## AgCu7O4 (R-3m)
PBE results
calculated minimum direct energy gap: 0.318 eV

## macedonite (PbTiO3), 8 GPa
PBE0 results
calculated minimum direct energy gap: 3.727 eV